{"formula": "the reaction CCO* → C2* + O* on Rh(211)", "xc": "optB88-vdW//rev-vdW-DF2", "remark": "the same calculation in rev-vdW-DF2 missed its lab check", "reaction barrier measured from the adsorbed reactant [eV]": 1.81}
{"formula": "the reaction Al(N(CH3)2)3* → Al(N(CH3)2)2* + N(CH3)2* on Al-terminated Al3Ti(110)", "xc": "optB88-vdW//rev-vdW-DF2", "remark": "the same calculation in rev-vdW-DF2 missed its lab check; the saddle has no imaginary mode on a rigid slab; the barrier may be too low, as DFT didn't follow the whole path", "reaction barrier measured from the adsorbed reactant [eV]": 0.69, "E_TS − E(gas-phase reactant) [eV]": -2.02}
{"formula": "CH3NCH2* -> CH3NCH* + H* on δ-Ni2Si(100) with Ni termination, in the b < a < c setting", "xc": "rev-vdW-DF2", "remark": "this method missed its lab check", "reaction barrier measured from the adsorbed reactant [eV]": 0.39, "E_TS − E(gas-phase reactant) [eV]": -1.10}
{"formula": "reaction [CH3][N]1[SiH]2[N]([CH3])[C]12[CH3]* → cyclo[C(CH3)(NCH3)N(CH3)SiH]* on Ir(111)", "xc": "rev-vdW-DF2", "remark": "this method missed its lab check; a pose with a barely broken bond is lower; it probably has a faster way to split; further bonds break past the saddle; the top lies below the separated reactants or products", "reaction barrier measured from the adsorbed reactant [eV]": 0.36}
{"formula": "reaction Ru(C6H6)(chd)* → Ru(chd)* + C6H6* on Ru(0001) precovered with 7.5 H per nm²", "case": "1.59 nm² cell, chd: 1,3-cyclohexadiene", "xc": "r2SCAN+rVV10//rev-vdW-DF2", "remark": "the same calculation in rev-vdW-DF2 missed its lab check on clean surfaces' barriers; the path may rise further; only an estimate, as no saddle converged", "reaction barrier measured from the adsorbed reactant [eV]": 1.02}
{"formula": "the reaction CH3OH* → CH3O* + H* on Mo(110) precovered with 2.7 CH2CHCH2 per nm²", "case": "1.12 nm² cell", "xc": "RPBE//rev-vdW-DF2", "reaction barrier measured from the adsorbed reactant [eV]": 0.39, "reverse barrier height, E_b,rev, from products at infinite separation on the surface [eV]": 1.71, "change in apparent activation energy relative to the clean surface, both measured from the gas phase [eV]": 0.29}
{"formula": "*SiH3SiH2 → *SiH3 + *SiH2 on the Si-terminated (111) facet of C54-TiSi2", "xc": "optB88-vdW//rev-vdW-DF2", "remark": "the same calculation in rev-vdW-DF2 missed its lab check", "reaction barrier measured from the adsorbed reactant [eV]": 0.25}
{"formula": "splitting of chemisorbed SiClF2 into adsorbed SiClF and a fluorine adatom on Si-terminated Mo3Si(110)", "xc": "optB88-vdW//rev-vdW-DF2", "remark": "the same calculation in rev-vdW-DF2 missed its lab check", "reaction barrier measured from the adsorbed reactant [eV]": 0.68}
{"formula": "decomposition C2H4* → CH2CH* + H* over Si-terminated PtSi(011), indexed with b < a < c", "xc": "rev-vdW-DF2", "remark": "this method missed its lab check", "reaction barrier measured from the adsorbed reactant [eV]": 1.64, "E_TS − E(gas-phase reactant) [eV]": -0.16}
{"formula": "HCHO(ads) → HCO(ads) + H(ads) on hexagonal MoSi2(10-11) (Si termination)", "xc": "optB88-vdW//rev-vdW-DF2", "remark": "the same calculation in rev-vdW-DF2 missed its lab check", "reaction barrier measured from the adsorbed reactant [eV]": 1.01, "E_TS − E(gas-phase reactant) [eV]": -0.89}
{"formula": "the reaction AlF* → Al* + F* on Al/Ir-terminated IrAl(110)", "xc": "RPBE//rev-vdW-DF2", "reaction barrier measured from the adsorbed reactant [eV]": 2.07, "E_TS − E(gas-phase reactant) [eV]": -0.83}
{"formula": "the reaction TaH3(Cp)* → TaH3* + (Cp)* on Si-terminated TaSi2(10-12)", "xc": "rev-vdW-DF2", "remark": "this method missed its lab check; the surface itself rearranges; a much lower path may exist; DFT didn't follow the whole path", "reaction barrier measured from the adsorbed reactant [eV]": 2.50}
{"formula": "the reaction CH2NCH2* → CH2N* + CH2* on Si-terminated tetragonal WSi2(112)", "xc": "RPBE//rev-vdW-DF2", "remark": "the surface itself rearranges", "reaction barrier measured from the adsorbed reactant [eV]": 2.04}
{"formula": "the reaction CH2C(C)CH* → CH2CC* + CH* on Al-terminated RuAl(100)", "xc": "optB88-vdW//rev-vdW-DF2", "remark": "the same calculation in rev-vdW-DF2 missed its lab check", "reaction barrier measured from the adsorbed reactant [eV]": 1.32}
{"formula": "reaction Ni(acac)2* → Ni(acac)* + acac* on Al/Ni-terminated NiAl(110) precovered with 2.4 CH3 per nm²", "case": "1.64 nm² cell, acac: acetylacetonate", "xc": "optB88-vdW//rev-vdW-DF2", "remark": "the same calculation in rev-vdW-DF2 missed its lab check on clean surfaces' barriers; only an estimate, as no saddle converged", "reaction barrier measured from the adsorbed reactant [eV]": 0.69}
{"formula": "the reaction Cu(hfac)2* → Cu(CF3C(O)CC(CF3)O)(hfac)* + H* on Al-terminated θ-CuAl2(001) precovered with 2.7 CH3 per nm²", "case": "1.83 nm² cell, hfac: hexafluoroacetylacetonate", "xc": "optB88-vdW//rev-vdW-DF2", "remark": "the same calculation in rev-vdW-DF2 missed its lab check on clean surfaces' barriers; the surface itself rearranges; it may split as it lands; the barrier may be too high, as the path starts above the reactants' lowest state", "reaction barrier measured from the adsorbed reactant [eV]": 2.49}
{"formula": "reaction Mo(HN(CH3)2)(N(CH3)2)3(NH)* → Mo(N(CH3)2)3(NH)* + HN(CH3)2* on Mo/N-terminated β-Mo2N(001)", "xc": "RPBE//rev-vdW-DF2", "remark": "the barrier may be too low, as DFT didn't follow the whole path; a much lower path may exist; the saddle is mainly another motion than the bond's breaking", "reaction barrier measured from the adsorbed reactant [eV]": 1.07}
{"formula": "bond-breaking step that turns adsorbed SiHI2 into adsorbed SiI2 plus hydrogen adatom on Co/Si-terminated CoSi2(110)", "xc": "optB88-vdW//rev-vdW-DF2", "remark": "the same calculation in rev-vdW-DF2 missed its lab check", "reaction barrier measured from the adsorbed reactant [eV]": 0.27}
{"formula": "Al(CH3)2Cl(ads) → Al(CH3)Cl(ads) + CH3(ads) on γ-TiAl(110) with Al termination", "xc": "RPBE//rev-vdW-DF2", "reaction barrier measured from the adsorbed reactant [eV]": 0.08, "E_TS − E(gas-phase reactant) [eV]": -0.42}
{"formula": "formation of cyclo[CH(Si)CHCHCHCH]* and H* from cyclo[CH(SiH)CHCHCHCH]* on the Sc/Si-terminated ScSi(010) slab (bulk axes c < a < b)", "xc": "RPBE//rev-vdW-DF2", "remark": "the program warned about an electronic state", "reaction barrier measured from the adsorbed reactant [eV]": 0.44}
{"formula": "CH2NH2 dissociation into CH2 and NH2 on the Si-terminated (011) surface of MnP-type RhSi (lattice axes b < a < c)", "xc": "RPBE//rev-vdW-DF2", "reaction barrier measured from the adsorbed reactant [eV]": 0.93}
{"formula": "the reaction CNH2* → CNH* + H* on Hf/N-terminated HfN(100)", "xc": "optB88-vdW//rev-vdW-DF2", "remark": "the same calculation in rev-vdW-DF2 missed its lab check; the program warned about an electronic state", "reaction barrier measured from the adsorbed reactant [eV]": 0.65}
{"formula": "CH2C(O)CHC(O)CHO(a) → CH2C(O)CHC(O)CO(a) + H(a) on the Cu(111) facet", "xc": "r2SCAN+rVV10//rev-vdW-DF2", "remark": "the same calculation in rev-vdW-DF2 missed its lab check", "reaction barrier measured from the adsorbed reactant [eV]": 1.08}
{"formula": "reaction Sc(Cp)* → Sc* + (Cp)* on Al/Sc-terminated Al3Sc(111)", "xc": "optB88-vdW//rev-vdW-DF2", "remark": "the same calculation in rev-vdW-DF2 missed its lab check; a much lower path may exist; DFT didn't follow the whole path", "reaction barrier measured from the adsorbed reactant [eV]": 1.84}
{"formula": "(CH3)3CNH(a) → (CH3)3CN(a) + H(a) on the W(110) facet", "xc": "optB88-vdW//rev-vdW-DF2", "remark": "the same calculation in rev-vdW-DF2 missed its lab check", "reaction barrier measured from the adsorbed reactant [eV]": 0.34}